First-principles data

## CaN<sub>2</sub>SrZn in Cmcm, no. 63
r2SCAN results
remark: doubtful: it includes the strain energy of another functional's geometry
energy of mixing from Ca2ZnN2 and Sr2ZnN2 in the I4/mmm structure: 25.45 meV/atom